Simulation summary

| Formula | Space group | Method | Electronic density of states at the Fermi level N(EF) [per eV per atom] |
|---|---|---|---|
| TaMoC | P4/nmm, no. 129 | DFT-r2SCAN | 0.56 |